Relaxed structures from a DFT study of these cases, among others:
- a bilayer of ZrSSe (S-Zr-Se from the bottom) on ZrSSe (Se-Zr-S from the bottom) in AcB CbA stacking; sites lettered from the bottom, anions in capitals
- a bilayer of ZrSSe (S-Zr-Se from the bottom) on ZrSSe (Se-Zr-S from the bottom) in AcB AcB stacking; sites lettered from the bottom, anions in capitals
- a bilayer of ZrSSe (S-Zr-Se from the bottom) on ZrSSe (Se-Zr-S from the bottom) midway between AcB CbA and AcB AcB stacking; sites lettered from the bottom, anions in capitals
- a bilayer of ZrSSe (S-Zr-Se from the bottom) on ZrSSe (Se-Zr-S from the bottom) in AcB BaC stacking; sites lettered from the bottom, anions in capitals
- a bilayer of ZrSSe (S-Zr-Se from the bottom) on ZrSSe (Se-Zr-S from the bottom) sliding from AcB CbA to AcB AcB stacking; sites lettered from the bottom, anions in capitals
- a bilayer of ZrSSe (S-Zr-Se from the bottom) on ZrSSe (Se-Zr-S from the bottom) with its upper layer shifted 1/6 of the cell's long diagonal from AcB BaC stacking; sites lettered from the bottom, anions in capitals
- a bilayer of ZrSSe (S-Zr-Se from the bottom) on ZrSSe (Se-Zr-S from the bottom) with its upper layer shifted 5/12 of the cell's long diagonal from AcB BaC stacking; sites lettered from the bottom, anions in capitals
- a bilayer of ZrSSe (S-Zr-Se from the bottom) on ZrSSe (Se-Zr-S from the bottom) with its upper layer shifted 7/12 of the cell's long diagonal from AcB BaC stacking; sites lettered from the bottom, anions in capitals

They can include metastable forms, forms that only their symmetry keeps from distorting, and reference structures, such as a clean host or a free molecule. Many lattices were held, and may come from another functional.

A free-standing sheet (2 S, 2 Se and 2 Zr atoms), relaxed in r2SCAN+rVV10:
6
Lattice="3.2329 -1.8665 0 3.2329 1.8665 0 0 0 24" pbc="T T F"
Se 4.311 0 7.211
Zr 2.155 0 8.831
S 0 0 10.218
S 0 0 13.782
Zr 4.311 0 15.169
Se 2.155 0 16.789

A free-standing sheet (2 S, 2 Se and 2 Zr atoms), relaxed in r2SCAN+rVV10 with the layers' lateral shift held:
6
Lattice="3.2329 -1.8665 0 3.2329 1.8665 0 0 0 24" pbc="T T F"
Se 4.312 0 7.313
Zr 2.157 0 8.933
S 6.463 0 10.32
S 1.081 0 13.68
Zr 5.386 0 15.067
Se 3.232 0 16.687

A free-standing sheet (2 S, 2 Se and 2 Zr atoms), relaxed in r2SCAN+rVV10:
6
Lattice="3.2329 -1.8665 0 3.2329 1.8665 0 0 0 24" pbc="T T F"
Se 4.311 0 7.429
Zr 2.155 0 9.048
S 0 0 10.436
S 2.155 0 13.564
Zr 0 0 14.952
Se 4.311 0 16.571

A free-standing sheet (2 S, 2 Se and 2 Zr atoms), relaxed in r2SCAN+rVV10 with the layers' lateral shift held:
6
Lattice="3.2329 -1.8665 0 3.2329 1.8665 0 0 0 24" pbc="T T F"
Se 4.311 0 7.417
Zr 2.155 0 9.036
S 0.001 0 10.424
S 2.693 0 13.576
Zr 0.54 0 14.964
Se 4.849 0 16.583

A free-standing sheet (2 S, 2 Se and 2 Zr atoms), relaxed in r2SCAN+rVV10 with the layers' lateral shift held:
6
Lattice="3.2329 -1.8665 0 3.2329 1.8665 0 0 0 24" pbc="T T F"
Se 4.311 0 7.418
Zr 2.155 0 9.038
S -0.001 0 10.426
S 3.234 0 13.574
Zr 1.078 0 14.962
Se 5.387 0 16.582

A free-standing sheet (2 S, 2 Se and 2 Zr atoms), relaxed in r2SCAN+rVV10 with the layers' lateral shift held:
6
Lattice="3.2329 -1.8665 0 3.2329 1.8665 0 0 0 24" pbc="T T F"
Se 4.312 0 7.453
Zr 2.156 0 9.073
S 6.464 0 10.462
S 3.774 0 13.538
Zr 1.616 0 14.927
Se 5.925 0 16.547

A free-standing sheet (2 S, 2 Se and 2 Zr atoms), relaxed in r2SCAN+rVV10:
6
Lattice="3.2329 -1.8665 0 3.2329 1.8665 0 0 0 24" pbc="T T F"
Se 4.311 0 7.487
Zr 2.155 0 9.107
S 0 0 10.496
S 4.311 0 13.504
Zr 2.155 0 14.893
Se 0 0 16.513

A free-standing sheet (2 S, 2 Se and 2 Zr atoms), relaxed in r2SCAN+rVV10 with the layers' lateral shift held:
6
Lattice="3.2329 -1.8665 0 3.2329 1.8665 0 0 0 24" pbc="T T F"
Se 4.309 0 7.331
Zr 2.153 0 8.951
S 0.004 0 10.338
S 5.385 0 13.662
Zr 3.235 0 15.049
Se 1.079 0 16.669

A free-standing sheet (2 S, 2 Se and 2 Zr atoms), relaxed in rev-vdW-DF2:
6
Lattice="3.2154 -1.8564 0 3.2154 1.8564 0 0 0 24" pbc="T T F"
Se 4.287 0 7.233
Zr 2.144 0 8.878
S 0 0 10.277
S 0 0 13.723
Zr 4.287 0 15.122
Se 2.144 0 16.767

A free-standing sheet (2 S, 2 Se and 2 Zr atoms), relaxed in rev-vdW-DF2 with the layers' lateral shift held:
6
Lattice="3.2154 -1.8564 0 3.2154 1.8564 0 0 0 24" pbc="T T F"
Se 4.288 0 7.323
Zr 2.145 0 8.968
S 6.428 0 10.367
S 1.075 0 13.633
Zr 5.357 0 15.032
Se 3.214 0 16.677

A free-standing sheet (2 S, 2 Se and 2 Zr atoms), relaxed in rev-vdW-DF2:
6
Lattice="3.2154 -1.8564 0 3.2154 1.8564 0 0 0 24" pbc="T T F"
Se 4.287 0 7.423
Zr 2.144 0 9.068
S 0 0 10.468
S 2.144 0 13.532
Zr 0 0 14.932
Se 4.287 0 16.577

A free-standing sheet (2 S, 2 Se and 2 Zr atoms), relaxed in rev-vdW-DF2 with the layers' lateral shift held:
6
Lattice="3.2154 -1.8564 0 3.2154 1.8564 0 0 0 24" pbc="T T F"
Se 4.287 0 7.413
Zr 2.143 0 9.057
S 0.001 0 10.457
S 2.679 0 13.543
Zr 0.537 0 14.943
Se 4.823 0 16.587

A free-standing sheet (2 S, 2 Se and 2 Zr atoms), relaxed in rev-vdW-DF2 with the layers' lateral shift held:
6
Lattice="3.2154 -1.8564 0 3.2154 1.8564 0 0 0 24" pbc="T T F"
Se 4.288 0 7.419
Zr 2.143 0 9.064
S 6.43 0 10.464
S 3.216 0 13.536
Zr 1.072 0 14.936
Se 5.358 0 16.581

A free-standing sheet (2 S, 2 Se and 2 Zr atoms), relaxed in rev-vdW-DF2 with the layers' lateral shift held:
6
Lattice="3.2154 -1.8564 0 3.2154 1.8564 0 0 0 24" pbc="T T F"
Se 4.289 0 7.459
Zr 2.144 0 9.104
S 6.429 0 10.505
S 3.753 0 13.495
Zr 1.608 0 14.896
Se 5.893 0 16.541

A free-standing sheet (2 S, 2 Se and 2 Zr atoms), relaxed in rev-vdW-DF2:
6
Lattice="3.2154 -1.8564 0 3.2154 1.8564 0 0 0 24" pbc="T T F"
Se 4.287 0 7.492
Zr 2.144 0 9.137
S 0 0 10.539
S 4.287 0 13.461
Zr 2.144 0 14.863
Se 0 0 16.508

A free-standing sheet (2 S, 2 Se and 2 Zr atoms), relaxed in rev-vdW-DF2 with the layers' lateral shift held:
6
Lattice="3.2154 -1.8564 0 3.2154 1.8564 0 0 0 24" pbc="T T F"
Se 4.285 0 7.34
Zr 2.142 0 8.985
S 0.003 0 10.385
S 5.356 0 13.615
Zr 3.217 0 15.015
Se 1.074 0 16.66

A free-standing sheet (2 S, 2 Se and 2 Zr atoms), relaxed in optB86b-vdW:
6
Lattice="3.2112 -1.854 0 3.2112 1.854 0 0 0 24" pbc="T T F"
Se 4.282 0 7.226
Zr 2.141 0 8.873
S 0 0 10.274
S 0 0 13.726
Zr 4.282 0 15.127
Se 2.141 0 16.774

A free-standing sheet (2 S, 2 Se and 2 Zr atoms), relaxed in optB86b-vdW with the layers' lateral shift held:
6
Lattice="3.2112 -1.854 0 3.2112 1.854 0 0 0 24" pbc="T T F"
Se 4.283 0 7.315
Zr 2.143 0 8.962
S 6.42 0 10.364
S 1.073 0 13.636
Zr 5.35 0 15.038
Se 3.21 0 16.685

A free-standing sheet (2 S, 2 Se and 2 Zr atoms), relaxed in optB86b-vdW:
6
Lattice="3.2112 -1.854 0 3.2112 1.854 0 0 0 24" pbc="T T F"
Se 4.282 0 7.416
Zr 2.141 0 9.063
S 0 0 10.465
S 2.141 0 13.535
Zr 0 0 14.937
Se 4.282 0 16.584

A free-standing sheet (2 S, 2 Se and 2 Zr atoms), relaxed in optB86b-vdW with the layers' lateral shift held:
6
Lattice="3.2112 -1.854 0 3.2112 1.854 0 0 0 24" pbc="T T F"
Se 4.282 0 7.406
Zr 2.14 0 9.052
S 0.001 0 10.455
S 2.675 0 13.545
Zr 0.536 0 14.948
Se 4.817 0 16.594

A free-standing sheet (2 S, 2 Se and 2 Zr atoms), relaxed in optB86b-vdW with the layers' lateral shift held:
6
Lattice="3.2112 -1.854 0 3.2112 1.854 0 0 0 24" pbc="T T F"
Se 4.283 0 7.411
Zr 2.14 0 9.058
S 6.422 0 10.461
S 3.212 0 13.539
Zr 1.071 0 14.942
Se 5.351 0 16.589

A free-standing sheet (2 S, 2 Se and 2 Zr atoms), relaxed in optB86b-vdW with the layers' lateral shift held:
6
Lattice="3.2112 -1.854 0 3.2112 1.854 0 0 0 24" pbc="T T F"
Se 4.283 0 7.451
Zr 2.141 0 9.098
S 6.421 0 10.502
S 3.748 0 13.498
Zr 1.606 0 14.902
Se 5.886 0 16.549

A free-standing sheet (2 S, 2 Se and 2 Zr atoms), relaxed in optB86b-vdW:
6
Lattice="3.2112 -1.854 0 3.2112 1.854 0 0 0 24" pbc="T T F"
Se 4.282 0 7.484
Zr 2.141 0 9.13
S 0 0 10.535
S 4.282 0 13.465
Zr 2.141 0 14.87
Se 0 0 16.516

A free-standing sheet (2 S, 2 Se and 2 Zr atoms), relaxed in optB86b-vdW with the layers' lateral shift held:
6
Lattice="3.2112 -1.854 0 3.2112 1.854 0 0 0 24" pbc="T T F"
Se 4.279 0 7.333
Zr 2.139 0 8.98
S 0.004 0 10.382
S 5.348 0 13.618
Zr 3.213 0 15.02
Se 1.072 0 16.667

A free-standing sheet (2 S, 2 Se and 2 Zr atoms), relaxed in LDA:
6
Lattice="3.1673 -1.8286 0 3.1673 1.8286 0 0 0 24" pbc="T T F"
Se 4.223 0 7.333
Zr 2.112 0 8.962
S 0 0 10.351
S 0 0 13.649
Zr 4.223 0 15.038
Se 2.112 0 16.667

A free-standing sheet (2 S, 2 Se and 2 Zr atoms), relaxed in LDA with the layers' lateral shift held:
6
Lattice="3.1673 -1.8286 0 3.1673 1.8286 0 0 0 24" pbc="T T F"
Se 4.223 0 7.412
Zr 2.112 0 9.04
S 6.334 0 10.43
S 1.057 0 13.57
Zr 5.278 0 14.96
Se 3.167 0 16.588

A free-standing sheet (2 S, 2 Se and 2 Zr atoms), relaxed in LDA:
6
Lattice="3.1673 -1.8286 0 3.1673 1.8286 0 0 0 24" pbc="T T F"
Se 4.223 0 7.502
Zr 2.112 0 9.13
S 0 0 10.52
S 2.112 0 13.48
Zr 0 0 14.87
Se 4.223 0 16.498

A free-standing sheet (2 S, 2 Se and 2 Zr atoms), relaxed in LDA with the layers' lateral shift held:
6
Lattice="3.1673 -1.8286 0 3.1673 1.8286 0 0 0 24" pbc="T T F"
Se 4.223 0 7.494
Zr 2.111 0 9.122
S 0 0 10.513
S 2.639 0 13.487
Zr 0.528 0 14.878
Se 4.75 0 16.506

A free-standing sheet (2 S, 2 Se and 2 Zr atoms), relaxed in LDA with the layers' lateral shift held:
6
Lattice="3.1673 -1.8286 0 3.1673 1.8286 0 0 0 24" pbc="T T F"
Se 4.224 0 7.507
Zr 2.111 0 9.135
S 6.333 0 10.527
S 3.168 0 13.473
Zr 1.056 0 14.865
Se 5.277 0 16.493

A free-standing sheet (2 S, 2 Se and 2 Zr atoms), relaxed in LDA with the layers' lateral shift held:
6
Lattice="3.1673 -1.8286 0 3.1673 1.8286 0 0 0 24" pbc="T T F"
Se 4.225 0 7.554
Zr 2.111 0 9.182
S 6.333 0 10.575
S 3.697 0 13.425
Zr 1.584 0 14.818
Se 5.805 0 16.446

A free-standing sheet (2 S, 2 Se and 2 Zr atoms), relaxed in LDA:
6
Lattice="3.1673 -1.8286 0 3.1673 1.8286 0 0 0 24" pbc="T T F"
Se 4.223 0 7.586
Zr 2.112 0 9.214
S 0 0 10.609
S 4.223 0 13.391
Zr 2.112 0 14.786
Se 0 0 16.414

A free-standing sheet (2 S, 2 Se and 2 Zr atoms), relaxed in LDA with the layers' lateral shift held:
6
Lattice="3.1673 -1.8286 0 3.1673 1.8286 0 0 0 24" pbc="T T F"
Se 4.222 0 7.435
Zr 2.111 0 9.064
S 0.002 0 10.455
S 5.277 0 13.545
Zr 3.168 0 14.936
Se 1.057 0 16.565

A free-standing sheet (2 S, 2 Se and 2 Zr atoms), relaxed in r2SCAN+rVV10 with the layers' lateral shift held:
6
Lattice="3.2329 -1.8665 0 3.2329 1.8665 0 0 0 24" pbc="T T F"
Se 4.311 -0.002 7.375
Zr 2.155 -0.001 8.995
S 3.233 -1.863 10.383
S 3.233 0.463 13.617
Zr 1.078 0.468 15.005
Se 5.388 0.469 16.625
